Simulation summary

DFT (PBEsol) gives Sr-substituted m-phase HfO2 (P21/c) with a Sr cation fraction of 3.12% and a compensating O-vacancy fraction of 1.56% (Hf31SrO63 SQS supercell, one configuration, matched to the polar phase's (001) plane at -1% biaxial strain, own lowest-energy orientation) (remark: not checked against measurements) a ΔE vs. polar Pca21 film of -37.4 meV per formula unit.

HSE06 on r²SCAN geometries gives a Ga atom (neighbours O at 1.82, 1.85 and 1.86 Å; nearest metal Ga at 3.04 Å; 1.83 Å from the defect) with the most spin in its sphere at an O vacancy holding one H (charge 0; as H on metal; the missing O was bonded to 1 Ga and 3 Zn; nearest metals Zn at 1.4 Å, Ga at 1.8 Å, Ga at 3.2 Å, Zn at 3.4 Å and Ga at 3.6 Å) in amorphous phase of In-Ga-Zn-O with 1:3:2 cation stoichiometry (remark: not checked against measurements; a learned potential made the glass; this method's Ga and In couplings were 30 to 70% too small in two measured radicals; the isotropic part lacks core polarization; this form is never the stable one in HSE06) an isotropic hyperfine coupling a_iso of gallium-69 of 1601 MHz, a principal value of A(⁶⁹Ga) with the smallest magnitude of 1529 MHz, a principal ⁶⁹Ga hyperfine coupling constant of intermediate magnitude of 1533 MHz and a ⁶⁹Ga hyperfine tensor eigenvalue of greatest magnitude of 1740 MHz.

rev-vdW-DF2 gives the reaction MoN(CO)2* → MoN(CO)* + CO* on Mo/N-terminated β-Mo2N(001) (remark: this method puts whole depositions too far uphill) a reaction energy relative to isolated adsorbed species, without coadsorbate interactions of 0.17 eV.

DFT (r2SCAN) predicts that charge-compensated Al/Ce co-doped polar orthorhombic HfO2 (Pca2_1) with Al on 12.5% and Ce on 6.25% of cation sites and vacancies on 3.12% of O sites (zero stress, one Hf26Al4Ce2O62 special quasirandom structure (SQS)) (remark: the cell is held, and may deform if free) has an εr^S (static, mean) of 27.9, a κ along the long axis a (static, fixed strain) of 21.3, an ε22^S (static) of 26.2 and an εc at fixed strain (static, polar axis) of 36.2.

r²SCAN+rVV10 predicts that a zero-bias junction of w-AlN(0001) with Ni-terminated NiAl(001) on both sides (8 cation planes thick, CsCl-type NiAl strained to fit the film, abrupt single-domain model, at the interface that the polarization points toward) (remark: not checked against measurements; the electrode is strained by up to 6.0%) has an interface distance d from the film's terminal cations to the electrode's first atomic layer of 2.03 Å, an intralayer buckling of the electrode's 1st layer of 0.20 Å, a Bader charge per unit area of the electrode half nearer the interface of -5.17 e/nm², a ⟨q_Bader⟩ of the film's outermost N atoms of -2.36 e and a signed distance from the film's outermost cation plane to its outermost nitrogen atom (outward positive) of -0.58 Å.

DFT (LDA) gives Y,Ta-codoped polar orthorhombic ZrO2 (Pca2₁) with 6.25% Y and 6.25% Ta on the cation sites (Zr28Y2Ta2O64 SQS (one configuration), (001) film, in-plane strain 0% biaxial, single domain, long axis labelled 1, polarization axis labelled 3 with its sense taken from the fluorite parent) (remark: not checked against measurements) a piezoelectric constant e33 of -1.79 C/m², a piezoelectric constant e31 of -1.23 C/m², a piezoelectric constant e32 of -1.66 C/m², a piezoelectric constant e15 of -0.16 C/m² and a piezoelectric constant e24 of 0.80 C/m².

r²SCAN-D4//ωB97X-D3(BJ) gives the gas-phase dissociative ionization e⁻ + TeO2Br2 → TeO2Br⁺ (rearranged) + Br + 2 e⁻ (remark: not checked against measurements) a thermochemical threshold Eth(0 K) of 11.25 eV.

r²SCAN+rVV10//rev-vdW-DF2 gives AlCl* + * → Al* + Cl* on Mo(110), with * a surface site (remark: the same calculation in rev-vdW-DF2 missed its lab check) an activation barrier relative to the adsorbed reactant of 0.33 eV and a transition-state energy relative to the gas-phase reactant of -2.86 eV.

DFT (LDA) gives In,Ta-codoped polar orthorhombic ZrO2 (Pca2₁) with 12.5% In and 12.5% Ta on the cation sites (zero stress, one Zr24In4Ta4O64 special quasirandom structure (SQS)) (remark: not checked against measurements) a bulk modulus K (VRH) of 209 GPa and a GH of 103 GPa.

ωB97M-V//r²SCAN+rVV10 predicts that the etch reaction CoCl2(s) + 2 Hhfac(g) → Co(hfac)2(g) + 2 HCl(g) of solid CoCl2 (R-3m) (remark: only r2SCAN+rVV10 has a lab check's verdict; another spin state is close in energy) has an energy of the overall reaction per atom removed of 1.64 eV.

HSE06-D3(BJ)//r²SCAN+rVV10 gives the reaction [C4H9O3P]H* + HfCl4 → [C4H9O3P]HfCl3* + HCl at a full inhibitor layer of butylphosphonic acid (bound by BuPO3H2 + OH* → PC4H10O3* + H2O; 0.7 per nm²) on amorphous SiO2 with a methylated surface, used as a model of SiOCH, having 2.8 Si-CH3 and 1.4 OH per square nanometer (in-plane cell area 1.45 nm²) (remark: not checked against measurements; a chelated product may be lower; one patch of a glass that a learned potential made; the slab may have a lower form) a ΔE_rxn (separated reactants → separated products) of -0.41 eV.

harmonic transition-state theory on optB88-vdW//rev-vdW-DF2 predicts that the reaction PtCl2(CO)2* + Si* → PtCl(CO)2* + SiCl* on Si-terminated PtSi(011) (axes b < a < c) (remark: the same calculation in rev-vdW-DF2 missed its lab check on barriers; a bond is so stretched that an adsorbate may be little more than its pieces; the saddle has no imaginary mode on a rigid slab) has a log10 of the reverse rate constant in s⁻¹ at 300 °C, per site at unit coverages of 1.9.

HSE06 on r²SCAN geometries gives an O atom (bonded to 2 In and 1 Zn; 3.05 Å from the defect) at an O vacancy (charge +2; the missing O was bonded to 2 In, 1 Ga and 1 Zn; nearest metals In at 2.0 Å, Zn at 2.2 Å, Ga at 2.3 Å, In at 2.7 Å and Zn at 3.3 Å) in amorphous phase of In-Ga-Zn-O with 1:3:6 cation stoichiometry (remark: such values missed their lab check; a learned potential made the glass; includes a lasting rearrangement of the glass) a ¹⁷O quadrupolar coupling constant C_Q of 4.02 MHz.

DFT (r2SCAN) gives AlN (wurtzite), La content 16.7% of cation sites ((0001) film, +2% biaxial strain, one Al40La8N48 SQS) (remark: not checked against measurements) a c-axis longitudinal acoustic velocity with piezoelectric stiffening of 8.54 km s⁻¹.

B2GP-PLYP-D3(BJ)//ωB97X-D3(BJ) predicts that gaseous MnMe(CO)4 (name: tetracarbonyl(methyl)manganese) (remark: not checked against measurements; spin-contaminated) has an AEA of 1.82 eV and a negative-ion vertical detachment energy of 2.09 eV.

r²SCAN+rVV10 gives rutile-type TiO2 with 2 substitutional Al on the Ti sublattice and 1 vacancy on the O sublattice per 8-formula-unit cell (space group Cm, lowest-energy configuration sampled, fully relaxed at zero pressure) (remark: not checked against measurements; a lower form of the rutile cell exists) a CN_eff(Ti) of 5.4, a greatest distance of any Ti atom from its ideal site of 0.44 Å and a greatest distance of any O atom from its ideal site of 0.28 Å.